Simulation summary

HSE06 gives Au on Mg's site in MgO (Fm-3m) (charge +1, spin 1, about Oh symmetry, nucleus: Au with 6 O at 2.17 Å, part of the defect and with the most spin) (remark: transition-metal guests' couplings missed their lab check; the orbital term is left out, and may be large) a ¹⁹⁷Au principal hyperfine coupling constant of smallest magnitude of -157 MHz, an intermediate-magnitude principal value of the ¹⁹⁷Au hyperfine tensor of -157 MHz, a largest-magnitude principal value of the ¹⁹⁷Au hyperfine tensor of -157 MHz and a core contribution to the ¹⁹⁷Au Fermi-contact term (A_1c) of -85.8 MHz.